{"formula": "zircon gadolinium vanadate", "case": "(110)-oriented surface, 5.1 Å slab", "xc": "LAK", "EA [eV]": 4.32}
{"formula": "corundum-type gallium oxide", "case": "(0001)-oriented surface, 6.7 Å slab", "xc": "PBEsol", "EA [eV]": 4.09, "measured": "Ga2O3 (C2/m): electron affinity = 4 eV (approximate)"}
{"formula": "Mg2Ge3O8", "sg": "C2/m", "case": "(100) surface, 14.6 Å film", "xc": "PBE+D3(BJ)", "EA [eV]": 2.31}
{"formula": "Hg₂AsI", "sg": "R3m", "case": "(112̄0)-oriented surface, 6.8 Å slab", "xc": "PBEsol", "EA [eV]": 3.91}
{"formula": "α-quartz germanium dioxide", "sg": "P3₂21", "case": "(0001)-oriented surface, 5.7 Å slab", "xc": "PBE+D3(BJ)", "EA [eV]": 6.20}
{"formula": "NaCl-type silver chloride", "case": "(110)-oriented surface, 9.6 Å slab", "xc": "r²SCAN+rVV10", "EA [eV]": 4.31, "measured": "AgCl (Fm-3m): electron affinity = 3 eV"}
{"formula": "GaN", "sg": "R-3m", "case": "(11-20) surface, 9.4 Å film", "xc": "HSE06@PBE", "EA [eV]": 3.50, "measured": "GaN (wurtzite, P63mc): electron affinity = 4.1 eV (298 K)"}
{"formula": "CdI2-type tin diselenide", "case": "two-dimensional crystal, 2 ML", "xc": "r²SCAN+D3(BJ)", "EA [eV]": 5.28, "measured": "SnSe2 (P-3m1): electron affinity = 5.18 eV (n-type)"}
{"formula": "HfSSe", "sg": "P3m1", "case": "two-dimensional crystal, 2 ML", "xc": "LDA", "remark": "doubtful", "EA [eV]": 5.33}
{"formula": "HgCdSTe", "sg": "P3m1", "case": "(112̄0)-oriented surface, 8.7 Å slab", "xc": "HSE06", "EA [eV]": 3.82}
{"formula": "AlTlPAs", "sg": "Pm", "case": "(010)-oriented surface, 10.4 Å slab", "xc": "HSE06+D3(BJ)", "EA [eV]": 4.10}
{"formula": "molybdomenite (lead selenite)", "case": "two-dimensional crystal, number of layers: 1", "xc": "LDA", "EA [eV]": 2.67}